Computed values

Formula	Symmetry	Functional	Remark	Excess enthalpy over a mechanical mixture of Immm Ta3Nb2C5 and Immm Ta3Nb2Si5 [meV/atom]
Ta3Nb2Si4C	Imm2, orthorhombic	DFT (PBEsol)	doubtful: the cell and its end members may not have kept one structure	63.45
Ta3Nb2Si2C3	Imm2, orthorhombic	optB88-vdW	doubtful: the cell and its end members may not have kept one structure	299.7